| compound | space group | case | functional | remark | mean electron effective mass [electron masses] |
|---|---|---|---|---|---|
| trigonal O15 Sb4 Sr5 | P-3m1, #164 | - | DFT-r2SCAN | doubtful: the gap is so narrow that the bands may be inverted | 0.25 |
| monoclinic ordered Na1.5Li0.5MnBr2Cl2 | Pm, #6 | - | SCAN | doubtful | 2.16 |
| cubic Cl1 F1 H8 N2 | F-43m, #216 | - | vdW-DF3-opt2 | - | 0.44 |
| Mg2HfTiO6 | R3 | - | DFT-r2SCAN | doubtful | 5.18 |
| rhombohedral Ba1 F6 Mn1 | R-3m, #166 | - | DFT-HSE06 | doubtful | 1.97 |
| Mg4ZnSSe4 | P1 | - | DFT-PBEsol | - | 0.18 |
| cubic Cl6 Fe1 Fr2 Na1 | Fm-3m, #225 | - | DFT-r2SCAN | doubtful | 4.05 |
| monoclinic In1 La1 Te3 Zn1 | P2_1/m, #11 | - | DFT-r2SCAN | - | 0.24 |
| monoclinic Hf1 Pt1 Se8 Sn2 | Cm, #8 | - | r2SCAN+D3(BJ) | - | 0.52 |
| monoclinic Nb2 O8 Sc1 Y1 | P2, #3 | - | DFT-r2SCAN | doubtful | 2.25 |
| monoclinic Ag3 Au1 Cs6 I2 | C2, #5 | - | WC | doubtful | 0.70 |
| trigonal C1 I2 Y2 | P-3m1, #164 | free-standing 2D crystal, 1 layer thick | HSE12s+SOC | - | 0.35 |
| orthorhombic Mg1 O3 V1 | Cmcm, #63 | - | DFT-PBEsol | - | 2.15 |
| trigonal Al2 Mg2 S2 Se3 | P-3m1, #164 | - | r2SCAN+rVV10 | - | 0.39 |
| triclinic ordered ReS0.5SeTe0.5 | P-1, #2 | - | r2SCAN+D3(BJ) | - | 1.40 |
| tetragonal ordered Cd0.4Hg0.4Zn0.2S | I-4m2, #119 | - | rev-vdW-DF2 | - | 0.06 |
| PtSe2Br2 | C2/m | - | HLE17 | - | 1.36 |
| tetragonal I2 O2 Sr2 Zn1 | I4/mmm, #139 | - | EV93 | - | 0.39 |
| monoclinic Gd1 O12 Sc4 Y3 | Pm, #6 | - | DFT-r2SCAN | doubtful | 3.18 |
| tetragonal Cl1 Cs4 F1 Ga2 H8 | I4/mmm, #139 | - | DFT-r2SCAN | - | 0.50 |
| SrCaZnN2 | I4mm | - | r2SCAN+SOC | - | 0.38 |
| orthorhombic Cd1 K1 Sn1 Te4 Tl1 | I222, #23 | - | vdW-DF3-opt2 | - | 0.29 |
| monoclinic Lu1 O6 Sc1 Y2 | P2_1/c, #14 | - | DFT-r2SCAN | doubtful | 2.68 |
| monoclinic Al4 Ga1 In1 P2 Sb4 | Cm, #8 | - | optB86b-vdW | doubtful | 0.19 |
| orthorhombic Br1 Cl1 H6 K4 Pd2 | Imm2, #44 | - | DFT-r2SCAN | - | 0.73 |
| triclinic ordered Sn0.25Ge0.75S0.25Te0.5Se0.25 | P1, #1 | - | AM05 | doubtful: the gap is so narrow that the bands may be inverted | 0.15 |
| Mg5S3Te2 | Immm | - | DFT-PBEsol | doubtful: the gap is so narrow that the bands may be inverted | 0.27 |
| orthorhombic Cs1 F1 H2 Na2 | Immm, #71 | - | r2SCAN+rVV10 | - | 0.51 |
| trigonal ordered InTe0.5Se0.5 | P-3m1, #164 | free-standing 2D crystal, 2 monolayers | r2SCAN+rVV10 | - | 0.16 |
| monoclinic Ga5 In1 Se5 Te1 | Cm, #8 | - | r2SCAN+D3(BJ) | - | 0.14 |
| monoclinic ordered W0.6Mo0.4S1.4Se0.6 | Cm, #8 | free-standing 2D crystal, 2 monolayers | DFT (LDA) | - | 0.42 |
| tetragonal Ge1 Hg1 Mg1 P4 Pb1 | I-4, #82 | - | DFT-HSE06 | - | 0.08 |